Computed values

compound; case; functional; remark; result
interstitial O near the interface of SiO2 on the polar faces of Al0.25Ga0.75N; 0.3 Å into the amorphous SiO2 from interface 2, the N face, (000-1), of Al0.25Ga0.75N against SiO2, bonded to 1 Ga + 1 O + 1 Si at charge +2, bonded to 1 Ga + 1 Si at charge -2; HISS; "one site in one model; the defect moves or rebonds away from this site; not converged with the cell's size; an unsure charge correction; its depth differs with its charge; the same calculation in HSE06 missed its lab check"; Fermi level position above the Al0.25Ga0.75N VBM where the stable charge state changes between 0 and -2 2.41 eV
Ga DB (N_3 back-bonds) with added F, Si3N4 on polar Al0.25Ga0.75N, near-interface; in the Al0.25Ga0.75N layer, 0.6 Å from its metal-polar (0001) boundary with Si3N4 (interface 1); TASK; "one site in one model; a metastable level in HSE06; the glass itself may hold the carrier; a lower structure may be missing; the passivant also bonds to other atoms; the carrier is trapped on other atoms nearby; the same calculation in HSE06 missed its lab check"; Fermi level position above the Al0.25Ga0.75N VBM where the stable charge state changes between +1 and 0 0.46 eV
near-interfacial aluminum vacancy in the Al2O3/Al0.25Ga0.75N(0001) system; 0.8 Å into the Al0.25Ga0.75N from interface 1 (Ga-face (0001) Al0.25Ga0.75N against Al2O3), site bonded to 3 N + 1 O; HSE06; "one site in one model; includes a wider rearrangement of the stack; not converged with the cell's size; this method missed its lab check"; "Fermi level position above the Al0.25Ga0.75N VBM where the stable charge state changes between +2 and +1 1.71 eV; (+2/+1) charge transition level below the CBM of Al0.25Ga0.75N 2.00 eV; Et − Ev (+2/+1), a-Al2O3 1.94 eV; depth of the (+2/+1) defect level below the conduction band edge of amorphous Al2O3 3.50 eV; Fermi level position above the Al0.25Ga0.75N VBM where the stable charge state changes between +1 and -1 1.84 eV; (+1/-1) charge transition level below the CBM of Al0.25Ga0.75N 1.87 eV"